Simulation summary

Task: estimate the GGA-PBEsol result for BeCd2ZnS4 (space group R3m, #160).
Answer: hole mass (harmonic mean over directions) 0.434 m_e, shear modulus (Hill average) 23.85 GPa, Young's modulus (Hill average) 64.17 GPa, elastic constant C11 96.90 GPa and elastic constant C12 48.35 GPa

Task: estimate the rSCAN result for CsK2Br3 (space group I4/mmm, #139) (remark: doubtful).
Answer: hole mass (harmonic mean over directions) 1.447 m_e

Task: estimate the mBEEF result for BaCaPd2O6 (space group Amm2) (remark: doubtful).
Answer: hole mass (harmonic mean over directions) 2.963 m_e

Task: estimate the optB88-vdW result for Hf2ZrSnSe8 (space group P3m1, #156).
Answer: hole mass (harmonic mean over directions) 0.317 m_e

Task: estimate the MS2 result for MgCdC2N4 (space group R-3m, #166) (1/1 SL).
Answer: hole mass (harmonic mean over directions) 1.188 m_e

Task: estimate the r2SCAN+D3(BJ) result for ordered SbSe0.5S1.5 (space group Cm, #8).
Answer: hole mass (harmonic mean over directions) 0.450 m_e, highest zone-centre vibration of the computed cell 376.8 cm⁻¹ and energy of mixing from SbSe2 and SbS2 in the C2/m structure -4.652 meV/atom

Task: estimate the HLE17 result for RbK2TeF (space group P4/mmm, #123).
Answer: hole mass (harmonic mean over directions) 0.991 m_e

Task: estimate the optPBE-vdW result for CsRbH4As2 (space group Pm, #6).
Answer: hole mass (harmonic mean over directions) 0.583 m_e

Task: estimate the GGA-PBEsol result for RbPSe3 (space group Immm, #71) (remark: doubtful).
Answer: hole mass (harmonic mean over directions) 0.647 m_e

Task: estimate the GGA-PBEsol result for Ba2SnF8 (space group C2/m) (remark: doubtful).
Answer: hole mass (harmonic mean over directions) 2.678 m_e

Task: estimate the HSE06+D3(BJ) result for Pt3S4O2 (space group R3, #146).
Answer: hole mass (harmonic mean over directions) 0.749 m_e, shear modulus (Hill average) 51.38 GPa, Young's modulus (Hill average) 124.9 GPa, highest zone-centre vibration of the computed cell 470.8 cm⁻¹, energy of mixing from PtO2 and PtS2 in the P-3m1 structure 80.39 meV/atom and Poisson's ratio (Hill average) 0.215

Q: What does r²SCAN give for KRbAgRhF6 (space group F-43m, #216) (remark: doubtful)?
A: The hole mass (harmonic mean over directions) is 6.033 m_e.